Calculated properties

monoclinic In$_4$AlGaP$_2$As$_4$ (space group Cm), +0.75% (001) biaxial strain / PET-MAD-S 1.6+D3(BJ) (machine-learned potential) / lowest optical-branch frequency at the BZ center (negative for an imaginary mode) 44.87 1/cm
full-Heusler MnCo$_2$Ge, P = 5 GPa / r²SCAN / lowest optical-branch frequency at the BZ center (negative for an imaginary mode) 233.1 1/cm
hexagonal TiNiIn (space group P6$_3$/mmc) / PET-OMat-S (machine-learned potential) / lowest optical-branch frequency at the BZ center (negative for an imaginary mode) 80.12 1/cm
orthorhombic YGa (space group Cmcm) / HSE03 / lowest optical-branch frequency at the BZ center (negative for an imaginary mode) 96.95 1/cm
Ga3AlSbAs3 (space group Pm) / GFN1-xTB (tight binding) / lowest optical-branch frequency at the BZ center (negative for an imaginary mode) 21.60 1/cm
BSi2P (space group I-42d), at 8 GPa / PBEsol+D3 / lowest optical-branch frequency at the BZ center (negative for an imaginary mode) 180.7 1/cm
Rh3AgGa2 (space group P2/m) / SevenNet-l3i5 (machine-learned potential) / lowest optical-branch frequency at the BZ center (negative for an imaginary mode) 49.08 1/cm
Ge5C3 (space group Cm) / PET-OMat-S (machine-learned potential) / lowest optical-branch frequency at the BZ center (negative for an imaginary mode) 81.10 1/cm